First-principles data

gas-phase oxidative addition of CH3CH2I to RuH2(PF3)3 to form RuH2(C2H5)I(PF3)3
functional: ωB97X-D3(BJ)
remark: a species has a lower, rearranged form
d(C–I) of the broken bond in the product: 3.47 Å
residual C···I Mayer bond order in the product after cleavage of that bond: 0.00
d(Ru–C) of the new bond in the product: 2.21 Å
Mayer's bond order for the new ruthenium-carbon bond in the reaction product: 0.85
d(Ru–I) of the new bond in the product: 2.70 Å
Mayer's bond order for the new ruthenium-iodine bond in the reaction product: 0.78

transition state for gas-phase oxidative addition of CH3CH2I to Ir(CH2CHCH2)(CO)3 to give Ir(CH2CHCH2)(C2H5)I(CO)3, reaction path with spin multiplicity 1
functional: ωB97X-D3(BJ)
d(C–I) of the breaking bond: 2.63 Å
MBO(C–I) for the breaking bond: 0.57
forming Ir–C bond length: 2.78 Å
Mayer bond order (MBO) of the Ir–C bond being formed: 0.29
forming Ir–I bond length: 2.74 Å
Mayer bond order (MBO) of the Ir–I bond being formed: 0.47

gas-phase reaction Rh(Me-amd)(CO)2 + CH3CH2I → Rh(Me-amd)(C2H5)I(CO)2, Me-amd: N,N'-dimethylacetamidinate
functional: ωB97X-D3(BJ)
remark: a species has a lower, rearranged form; the path may end in a higher isomer of the product
d(C–I) of the broken bond in the product: 4.83 Å
residual C···I Mayer bond order in the product after cleavage of that bond: 0.10
d(Rh–C) of the new bond in the product: 2.09 Å
Mayer's bond order for the new rhodium-carbon bond in the reaction product: 0.95
d(Rh–I) of the new bond in the product: 2.74 Å
Mayer's bond order for the new rhodium-iodine bond in the reaction product: 0.82

pre-reaction complex of the gas-phase oxidative addition Ru(CH2CHCHCH2)(CO)2 + CH3CH2I → Ru(CH2CHCHCH2)(C2H5)I(CO)2, multiplicity: singlet
functional: ωB97X-D3(BJ)
scissile C–I bond distance: 2.13 Å
Mayer bond order for the carbon–iodine bond that undergoes cleavage in the reaction: 1.00
r_Ru–C (bond formed during the reaction): 3.79 Å
Mayer bond order (MBO) of the Ru–C bond created during the reaction: 0.00
r_Ru–I (bond formed during the reaction): 2.68 Å
Mayer bond order (MBO) of the Ru–I bond created during the reaction: 0.57